Simulation summary

According to PBEsol, a (110)-oriented germanium surface (10.2 Å film, hydrogen-capped) has a conduction band minimum below the vacuum level of 3.83 eV.
At the SCAN level, the (110) surface of zinc-blende BeS in F-43m (15.5 Å film) shows a conduction band minimum below the vacuum level of 3.48 eV.